First-principles data

At the r²SCAN-D4//PBE0-D3(BJ) level, the gas-phase reaction Ni(CO)3(NH3) → Ni(CO)2(NH3) + CO (remark: this method missed its lab check) shows a BDE at 298 K of 136.6 kJ/mol.
At the PBE0-D3(BJ) level, the gas-phase reaction P(NCO)3 → P(NCO)2 + NCO (remark: not checked against measurements) shows a BDE at 298 K of 347.4 kJ/mol and a reaction entropy at a temperature of 298 K and a pressure of 1 bar of 172 J/(mol K).
According to ωB97M-V//PBE0-D3(BJ), the gas-phase reaction YCp2(OH) → YCp2 + OH (remark: not checked against measurements) has a BDE at 298 K of 535.4 kJ/mol, a Gibbs free energy change of the reaction at 298 K and 1 bar of 494 kJ/mol, a Gibbs free energy change of the reaction at 500 K and 1 bar of 466 kJ/mol and a Gibbs free energy change of the reaction at 700 K and 1 bar of 438 kJ/mol.
According to ωB97M-V//PBE0-D3(BJ), the gas-phase reaction InMe(NH2)2 → InMe(NH2) + NH2 (remark: not checked against measurements) has a BDE at 298 K of 312.5 kJ/mol, a Gibbs free energy change of the reaction at 298 K and 1 bar of 263 kJ/mol, a Gibbs free energy change of the reaction at 500 K and 1 bar of 229 kJ/mol and a Gibbs free energy change of the reaction at 700 K and 1 bar of 196 kJ/mol.
At the CCSD(T)//PBE0-D3(BJ) level, the gas-phase reaction Ru(chd)(CO)3 → Ru(chd)(CO)2 + CO (chd: 1,3-cyclohexadiene) shows a BDE at 298 K of 161.9 kJ/mol.
At the ωB97M(2)//PBE0-D3(BJ) level, the gas-phase reaction Ir(Me-amd)(CO)2 → Ir(Me-amd)(CO) + CO (Me-amd: N,N'-dimethylacetamidinato) (remark: not checked against measurements) shows a BDE at 298 K of 280.6 kJ/mol.
At the ωB97M(2)//PBE0-D3(BJ) level, the gas-phase reaction YCp2(OSiMe3) → YCp2 + OSiMe3 (remark: not checked against measurements) shows a BDE at 298 K of 557.7 kJ/mol.
At the ωB97M(2)//PBE0-D3(BJ) level, the gas-phase reaction ZrPh(OMe)3 → Zr(OMe)3 + Ph (remark: not checked against measurements) shows a BDE at 298 K of 342.9 kJ/mol.
At the CCSD(T)//PBE0-D3(BJ) level, the gas-phase reaction CoCl2(PMe3) → CoCl2 + PMe3 (remark: a ground state's spin is unsure) shows a BDE at 298 K of 122.7 kJ/mol.
According to ωB97M-V//PBE0-D3(BJ), the gas-phase reaction Zr(OMe)4(CO) → Zr(OMe)4 + CO (remark: not checked against measurements) has a BDE at 298 K of 7.8 kJ/mol, a Gibbs free energy change of the reaction at 298 K and 1 bar of -23 kJ/mol, a Gibbs free energy change of the reaction at 500 K and 1 bar of -46 kJ/mol and a Gibbs free energy change of the reaction at 700 K and 1 bar of -69 kJ/mol.
According to r²SCAN-D4//PBE0-D3(BJ), the gas-phase reaction ZnCl2(NHMe2) → ZnCl2 + HNMe2 (remark: not checked against measurements) has a BDE at 298 K of 104.1 kJ/mol.
According to CCSD(T)//PBE0-D3(BJ), the gas-phase reaction SI2 → SI + I (remark: not checked against measurements; spin-orbit coupling is treated only roughly) has a BDE at 298 K of 148.6 kJ/mol.